Computed values

crystal & space group & case & method & remark & result \\
\hline
AgPSe & Pnma, #62 & - & PBEsol & - & calculated band gap 0.0 eV \\
Ga2ZnPt2 & P4/mbm, #127 & (100) slab, 13.9 Å thick film & HISS & - & work function 5.0 eV \\
AgRb2AsS4 & P-1, #2 & Cl_{S} (site 3 of 4), 1 of 16 replaced & r²SCAN & - & calculated gap between filled and empty levels 0.705 eV \\
CuYSe2 & P2_1/c, #14 & La_{Y}, 1 of 8 replaced & r²SCAN & - & substitution energy -0.4 eV \\
Al4GaB3N8 & Cm, #8 & N_{i}^{0}, 48-site supercell & PBEsol & doubtful: the cell isn't fully relaxed & net spin moment of the cell 1 μB; largest spin moment on one atom 0.224 μB \\
ZrHfO2Se2 & Pmm2, #25 & Hf_{Zr}^{0}, 24-site supercell & HSE06@PBE & - & calculated widest gap near the Fermi level 1.846 eV; calculated gap between filled and empty levels 1.846 eV \\
PtZr2Ge2 & P4/mbm, #127 & V_{Pt}^{0}, 30-site supercell & PBEsol & doubtful: the average over energy may be far from the value at the Fermi level itself, and can even change the other way & density of states within about 0.4 eV of the Fermi level 0.527 states/eV per atom \\
plumbic oxide & Pnma, #62 & (001) slab, 14.1 Å thick film & LDA & doubtful: it includes the strain energy of another functional's geometry & surface energy 1.5 J/m2 \\